Computed values

According to phonons alone in r2SCAN, at 300 K, orthorhombic CuSbAs2 (space group Pmn2_1, No. 31) has an electron mean free path λ at 300 K (r2SCAN) of 33.4 nm.
At the phonons alone in r2SCAN, at 300 K level, orthorhombic NiIrSi (space group Pnma, No. 62) shows an electron mean free path λ at 300 K (r2SCAN) of 3.8 nm.
At the phonons alone in r2SCAN, at 300 K level, orthorhombic Ta6AlC4 (space group Cmcm, No. 63) shows an electron mean free path λ at 300 K (r2SCAN) of 2.9 nm.
At the phonons alone in r2SCAN, at 300 K level, cubic PtAg3 (space group Pm-3m, No. 221) shows an electron mean free path λ at 300 K (r2SCAN) of 42.8 nm.